Calculated properties

Crystal & Case & Theory & Remark & Activation energy for permeation, from the gas phase to the top of the easiest path through the glass [eV] \\
\hline
a-SiCN:H with 21 at.% H (modeled as Si46N32C26H28) & one NH3 molecule, at the migration bottleneck of one glass model, inside a ring with 11 Si, 5 C and 6 N members, centred 1.79 Å from the nearest atom before gas insertion, tightest contact 1.85 Å from guest H to host N & PBE0-D3(BJ) on r2SCAN+rVV10 geometries & not checked against measurements; the glass is a bond-switching model; for the intact gas, which may also react with the glass & 0.31 \\